* hydroxylated α-cristobalite SiO2(101) (single silanols, 4.9 OH/nm²), band of the C-C stretch of CH bonded to two C and Hf (mixed with the bend of CH bonded to two C and Hf; C-C stretch of CH3 bonded to C; the highest in wavenumber of 3 such; 2 modes per cell) at the reacting site after the step O-H* + Hf(MeCp)2Me(OMe) → O-Hf(MeCp)2Me* + MeOH, 1.6 nm² cell: r2SCAN+rVV10 (remark: the product may have lower forms) mean length of the stretching bonds 1.418 Å, Cartesian force constant between the bond's two atoms (along the bond) 28.4 eV/Å², share of the named motion in the band 43 %